r2SCAN with HSE06 band edges predicts that TaGe2/InGaAs2(110) (remark: this method failed a lab check: a barrier's change between two contacts on one III–V crystal; this method failed a lab check: a barrier's change between two nitrides or other such compounds on Si or Ge) has a Schottky barrier to the conduction band of -0.04 eV and a Schottky barrier to the valence band of 0.56 eV. r2SCAN+rVV10 with HSE06 band edges gives rhombohedral AlF3(10-14) covered by tetragonal NbP(001) (remark: this method failed a lab check: a barrier's change between two metals on one substrate) a Schottky barrier to the conduction band of 1.57 eV and a Schottky barrier to the valence band of 9.18 eV. r2SCAN with HSE06 band edges gives ScNi/AlGaN2(000-1) (remark: this method failed its lab check) a Schottky barrier to the conduction band of 0.93 eV. r2SCAN+rVV10 with HSE06 band edges gives cubic Bi2Sn2O7(110) covered by B2 YAg(110) (remark: this method failed a lab check: a barrier's change between two metals on one substrate) a Schottky barrier to the conduction band of 0.55 eV. r2SCAN with HSE06 band edges predicts that ErGa2 on β-Ga2O3(-201) (remark: this method failed its lab check; 4f levels left out) has a Schottky barrier to the conduction band of -0.40 eV and a Schottky barrier to the valence band of 4.59 eV. r2SCAN+rVV10 with HSE06 band edges predicts that orthorhombic Bi2GeO5(110) covered by hexagonal Ru(10-10) (remark: this method failed a lab check: a barrier's change between two metals on one substrate) has a Schottky barrier to the conduction band of 0.79 eV. r2SCAN with HSE06 band edges predicts that Er3Si5 on InAlP2(001) (remark: this method failed a lab check: a barrier's change between two contacts on one III–V crystal; this method failed a lab check: a barrier's change between two nitrides or other such compounds on Si or Ge; 4f levels left out) has a Schottky barrier to the conduction band of 1.26 eV and a Schottky barrier to the valence band of 0.97 eV. r2SCAN+rVV10 with HSE06 band edges predicts that P-62m Pd2Si(10-10) on C2/c SrSiO3(10-1) (remark: this method failed a lab check: a barrier's change between two metals on one substrate) has a Schottky barrier to the conduction band of 1.84 eV and a Schottky barrier to the valence band of 4.61 eV. r2SCAN+rVV10 with HSE06 band edges gives cubic CsPbF3(110) covered by tetragonal MnAl(201) (remark: this method failed a lab check: a barrier's change between two metals on one substrate) a Schottky barrier to the conduction band of 1.90 eV. r2SCAN+rVV10 with HSE06 band edges gives Pm-3m LaPb3(100) on I-43d Bi4Ge3O12(100) (remark: this method failed a lab check: a barrier's change between two metals on one substrate) a Schottky barrier to the conduction band of 0.89 eV. r2SCAN with HSE06 band edges gives Pb on In2AsP(110) (remark: this method failed a lab check: a barrier's change between two contacts on one III–V crystal; this method failed a lab check: a barrier's change between two nitrides or other such compounds on Si or Ge) a Schottky barrier to the conduction band of 0.16 eV. r2SCAN+rVV10 with HSE06 band edges gives rhombohedral GeTe(11-20) covered by cubic NbO(110) (remark: this method failed a lab check: a barrier's change between two metals on one substrate) a Schottky barrier to the conduction band of 0.14 eV and a Schottky barrier to the valence band of 0.46 eV. r2SCAN+rVV10 with HSE06 band edges gives monoclinic Bi2In4S9(100) covered by fcc Au(100) (remark: this method failed a lab check: a barrier's change between two metals on one substrate) a Schottky barrier to the conduction band of 0.35 eV. r2SCAN with HSE06 band edges gives V/In2AsP(001) (remark: this method failed a lab check: a barrier's change between two contacts on one III–V crystal; this method failed a lab check: a barrier's change between two nitrides or other such compounds on Si or Ge) a Schottky barrier to the conduction band of 0.15 eV and a Schottky barrier to the valence band of 0.60 eV. r2SCAN with HSE06 band edges predicts that GdSi/InGaAs2(001) (remark: this method failed a lab check: a barrier's change between two contacts on one III–V crystal; this method failed a lab check: a barrier's change between two nitrides or other such compounds on Si or Ge; 4f levels left out) has a Schottky barrier to the conduction band of -0.04 eV and a Schottky barrier to the valence band of 0.56 eV. r2SCAN+rVV10 with HSE06 band edges predicts that the PbI2 monolayer/In(101) interface (remark: this method failed a lab check: a barrier's change between two contacts, against spectra) has a Schottky barrier to the conduction band of -0.37 eV. r2SCAN+rVV10 with HSE06 band edges gives a film of Cu3Au(111) on LaInO3(010) a Schottky barrier to the conduction band of 2.19 eV. r2SCAN+rVV10 with HSE06 band edges predicts that tetragonal TlInSe2(100) covered by cubic CoGa(111) (remark: this method failed a lab check: a barrier's change between two metals on one substrate) has a Schottky barrier to the conduction band of 0.29 eV. r2SCAN+rVV10 with HSE06 band edges predicts that monoclinic BiS2(10-1) covered by hexagonal WN(10-10) (remark: this method failed a lab check: a barrier's change between two metals on one substrate) has a Schottky barrier to the conduction band of -0.01 eV. r2SCAN with HSE06 band edges gives Ca on InAlP2(001) (remark: this method failed a lab check: a barrier's change between two contacts on one III–V crystal; this method failed a lab check: a barrier's change between two nitrides or other such compounds on Si or Ge) a Schottky barrier to the conduction band of 0.28 eV. r2SCAN with HSE06 band edges gives NiGa on InGaP2(001) (remark: this method failed a lab check: a barrier's change between two contacts on one III–V crystal; this method failed a lab check: a barrier's change between two nitrides or other such compounds on Si or Ge) a Schottky barrier to the conduction band of 0.77 eV and a Schottky barrier to the valence band of 0.96 eV. r2SCAN+rVV10 with HSE06 band edges predicts that the BiOBr monolayer/NiSi2(111) interface (remark: this method failed a lab check: a barrier's change between two contacts, against spectra) has a Schottky barrier to the conduction band of -0.279 eV. r2SCAN with HSE06 band edges predicts that AuCu3 on InGaAs2(001) (remark: this method failed its lab check) has a Schottky barrier to the conduction band of 0.09 eV and a Schottky barrier to the valence band of 0.43 eV. r2SCAN+rVV10 with HSE06 band edges predicts that rhombohedral BiAlO3(11-20) covered by fcc Ag(111) (remark: this method failed a lab check: a barrier's change between two metals on one substrate) has a Schottky barrier to the conduction band of 0.77 eV. r2SCAN+rVV10 with HSE06 band edges gives the BiOI monolayer/VTe2 interface (remark: this method failed a lab check: a barrier's change between two contacts, against spectra) a Schottky barrier to the conduction band of -0.087 eV. r2SCAN+rVV10 with HSE06 band edges predicts that eulytite-type Bi4Ge3O12(110) covered by TaN(10-11) (P-62m) (remark: this method failed a lab check: a barrier's change between two metals on one substrate) has a Schottky barrier to the conduction band of 1.64 eV. r2SCAN with HSE06 band edges predicts that Y/AlSb(001) (remark: this method failed a lab check: a barrier's change between two contacts on one III–V crystal; this method failed a lab check: a barrier's change between two nitrides or other such compounds on Si or Ge) has a Schottky barrier to the conduction band of 0.57 eV. r2SCAN+rVV10 with HSE06 band edges gives Sn(100) on LaInO3(010) (orthorhombic perovskite structure) a Schottky barrier to the conduction band of 1.65 eV. r2SCAN+rVV10 with HSE06 band edges predicts that the PbI2 monolayer/Ta(110) interface (remark: the sheet didn't stay whole; this method failed a lab check: a barrier's change between two contacts, against spectra) has a Schottky barrier to the conduction band of 0.833 eV. r2SCAN+rVV10 with HSE06 band edges predicts that I41md NbP(001) on I4/mmm Sr2ZnN2(001) (remark: this method failed a lab check: a barrier's change between two metals on one substrate) has a Schottky barrier to the conduction band of 1.27 eV and a Schottky barrier to the valence band of 0.35 eV. r2SCAN+rVV10 with HSE06 band edges gives monolayer BiOBr on NbN(100) (remark: this method failed a lab check: a barrier's change between two contacts, against spectra) a Schottky barrier to the conduction band of -0.842 eV. r2SCAN+rVV10 with HSE06 band edges predicts that I41md NbP(001) on P-3m1 Cs2PtC2(11-20) (remark: this method failed a lab check: a barrier's change between two metals on one substrate) has a Schottky barrier to the conduction band of 0.90 eV and a Schottky barrier to the valence band of 0.61 eV.